First-principles data

According to rev-vdW-DF2, a 4-atom Au cluster on monolayer 1T-SnS2 (unreacted with the surface) (remark: the same calculation in r2SCAN+rVV10 missed its lab check) has a heaped or upright minus flat-lying energy difference of -0.63 eV. At the rev-vdW-DF2 level, a 3-atom Nb cluster on CH<sub>3</sub>-terminated Si(111), with one CH<sub>3</sub> per top-layer Si atom (no reaction with the surface) (remark: the same calculation in r2SCAN+rVV10 missed its lab check; rests on an intact structure that is metastable against reacting with the surface) shows a heaped or upright minus flat-lying energy difference of 0.20 eV. At the r²SCAN+rVV10 level, a 3-atom Bi cluster on θ-TaN(0001) terminated by one monolayer of NH in the next N positions (no reaction with the surface) (remark: this method missed its lab check; the program warned about an electronic state; the slab's magnetism may be an artefact; an idealized termination) shows a heaped or upright minus flat-lying energy difference of 0.24 eV. According to DFT (PBEsol), a 4-atom Zn cluster on Ag(111) (unreacted with the surface) (remark: the same calculation in r2SCAN+rVV10 missed its lab check) has a heaped or upright minus flat-lying energy difference of 0.34 eV. At the DFT (PBEsol) level, a supported Ag_2 cluster on bare RuAl(110) (no reaction with the surface) (remark: the same calculation in r2SCAN+rVV10 missed its lab check) shows a heaped or upright minus flat-lying energy difference of 1.82 eV. At the rev-vdW-DF2 level, a 4-atom Fe cluster on bare rutile TiO2(110) (unreacted with the surface) (remark: the same calculation in r2SCAN+rVV10 missed its lab check; depends on the slab's thickness) shows a heaped or upright minus flat-lying energy difference of 0.25 eV. At the DFT (PBEsol) level, Ta_5/ML-MoSe<sub>2</sub> (ML = monolayer) (no reaction with the surface) (remark: the same calculation in r2SCAN+rVV10 missed its lab check; a larger cell may hold a lower, longer shape; rests on an intact structure that is metastable against reacting with the surface; the flat form isn't level) shows a heaped or upright minus flat-lying energy difference of -1.93 eV. According to r²SCAN+rVV10, a 3-atom Co cluster on β-Si<sub>3</sub>N<sub>4</sub>(10-10) with 4.5 NH<sub>2</sub> and 4.5 NH per nm² (no reaction with the surface) (remark: this method missed its lab check; may include a change of the surface itself; an atom lies within the surface; the flat form isn't level) has a heaped or upright minus flat-lying energy difference of 0.34 eV. At the DFT (PBEsol) level, a cluster of 3 Sn atoms on a 1L h-BN sheet (no reaction with the surface) (remark: the same calculation in r2SCAN+rVV10 missed its lab check) shows a heaped or upright minus flat-lying energy difference of 0.03 eV. According to RPBE, a 6-atom Mn cluster on bare CoSi2(111), ending in a Si-Co-Si trilayer (unreacted with the surface) (remark: the same calculation in r2SCAN+rVV10 missed its lab check; a larger cell may hold a lower, longer shape; the flat form isn't level) has a heaped or upright minus flat-lying energy difference of 0.49 eV. According to rev-vdW-DF2, a 3-atom Bi cluster on bare MgO(100) (unreacted with the surface) (remark: the same calculation in r2SCAN+rVV10 missed its lab check; the heaped form may be barely stable, or a saddle; the flat form isn't level) has a heaped or upright minus flat-lying energy difference of 0.43 eV. According to r²SCAN+rVV10, Au_3 on F-terminated TiN(111), F filling every site of the next N layer (no reaction with the surface) (remark: this method missed its lab check; rests on an intact structure that is metastable against reacting with the surface; an idealized termination) has a heaped or upright minus flat-lying energy difference of 0.28 eV.